DFT results

CaRuZn₂ (P4/mmm) / WC / near-Fermi-level density of states (DOS, window half-width ≈ 0.2 eV): 0.504 states/eV per atom / average Fermi velocity: 2.978 10⁵ m/s
BaMgAu₂Sn (F222) / SG4 / near-Fermi-level density of states (DOS, window half-width ≈ 0.4 eV): 0.500 states/eV per atom
InHSe (P1̄) / rev-vdW-DF2 / enthalpy of formation: -0.30 eV per atom
Y₂Zn₂Te (P6̄m2) / optPBE-vdW / V/N: 24.8 A^3/atom
SrCuSeF (P4/nmm), -2% uniaxial strain along [110] / DFT (PBEsol) / strain energy Es: 1.542 meV/atom / stress along the uniaxial loading direction (positive for tension): -1.424 GPa
HgZnCdSe₃ (Cc), +1% uniaxial strain along [010] / Stillinger-Weber (force field) (remark: without LO-TO splitting) / highest-frequency Γ mode without LO–TO splitting: 309 cm^-1
EuAg2GaGe (I4mm) / r2SCAN meta-GGA / enthalpy of formation: -0.40 eV per atom
CaNi4O8 (R-3m), +1.5% biaxial strain in the (0001) plane / DFT (PBEsol) (remark: without LO-TO splitting) / highest-frequency Γ mode without LO–TO splitting: 597 cm^-1